amorphous SiO₂ with 4.1 OH per 100 Å² of surface, bis(cyclopentadienyl)nickel adsorbed on a full inhibitor layer of (dimethylamino)trimethylsilane (bound by SiMe3(NMe2) + H* → SiC3H9* + C2H7N; 2.8 per nm²), 1.45 nm² of surface per supercell / transition-state theory on r2SCAN+rVV10 (remark: not checked against measurements; one patch of a glass that a learned potential made; the slab has a lower form; with estimated vibrations) / Arrhenius parameter E_a of molecular desorption at 250 °C: 0.44 eV / log10 of the desorption prefactor of the molecularly adsorbed species in s⁻¹ at 250 °C: 16.2 / base-10 logarithm of the rate constant for desorption of the intact molecule in s⁻¹ at 150 °C: 11.0 / base-10 logarithm of the rate constant for desorption of the intact molecule in s⁻¹ at 250 °C: 12.0 / base-10 logarithm of the rate constant for desorption of the intact molecule in s⁻¹ at 350 °C: 12.7
amorphous HfO₂ with 6.7 OH per 100 Å² of surface, reaction O-H* + HfCp(OMe)3 → O-Hf(OMe)3* + CpH (HfCp(OMe)3 = (cyclopentadienyl)trimethoxohafnium) at a full inhibitor layer of acetic acid (bound by AcOH + OH* → C2H3O2* + H2O; 6.7 per nm²), less one molecule per cell,, 1.19 nm² of surface per supercell / ωB97M-V//r2SCAN+rVV10 (remark: not checked against measurements; a surface atom is drawn up, over an unknown barrier; an unconfirmed saddle; one patch of a glass that a learned potential made) / E_TS − E(separated reactants): 0.71 eV / activation barrier relative to the adsorbed state: 1.78 eV / shift of the transition-state energy by the inhibitor, inhibited less uninhibited surface, each at its best site: 2.22 eV